DFT results

r2SCAN gives interstitial F in 3C-SiC in F-43m a distance from the F atom to its nearest neighbour, C (charge +1) of 1.51 Å.
r2SCAN gives F on C's site in C in Fd-3m a distance from the F atom to its nearest neighbour, C (charge 0) of 1.37 Å and a displacement of the F atom from the lattice site (charge 0) of 0.41 Å.